Calculated properties

WVNaO6 [Cm] was studied in r2SCAN meta-GGA, where its electrons per atom (filled shells, V 3d) equals 2.9, its band centre from the valence band top (filled shells, V 3d) equals -2.78 eV, its electrons per atom (filled shells, W 5d) equals 3.1, its band centre from the valence band top (filled shells, W 5d) equals -3.93 eV, its electrons per atom (filled shells, O 2p) equals 4.8 and its band centre from the valence band top (filled shells, O 2p) equals -2.12 eV.

Within r2SCAN meta-GGA, IrRh2Mo [Amm2] is found to have a permittivity at 633 nm (ε1) of 9.7 and a permittivity at 633 nm (ε2) of 53.

Ga3AgSc4 [P4/mmm] was studied in r2SCAN meta-GGA, where its bulk modulus equals 87 GPa.

Within r2SCAN meta-GGA, Ni7SiAs2P2 [I4/mmm] is found to have a field gradient Vzz (P) of -4.47 ×10²¹ V/m² and a field gradient's asymmetry (P) of 0.00.

Within r2SCAN meta-GGA, Ir5WTi6 [Cmmm] is found to have a formation energy of -0.8 eV per atom.

RhCoCaP2 [I-4m2] was studied in r2SCAN meta-GGA, where its log moment slope with log volume equals 2.19 and its hydrostatic bulk modulus equals 118 GPa.

BaNiPdGe2 [I-4m2] was studied in r2SCAN meta-GGA, where its elastic constant (C11) equals 121 GPa, its elastic constant (C12) equals 22.3 GPa, its elastic constant (C13) equals 43.2 GPa, its elastic constant (C33) equals 58.6 GPa and its elastic constant (C66) equals 12.1 GPa.

KCe2I6 [P-31m] was studied in r2SCAN+U, where its electron density of states mass equals 11 m_e, its effective density of conduction states at 300 K equals 8.8e+20 per cm³, its distance to the next conduction band of its spin equals 0.00 eV, its hole density of states mass equals 15 m_e, its effective density of valence states at 300 K equals 1.5e+21 per cm³ and its distance to the next valence band of its spin equals 0.00 eV.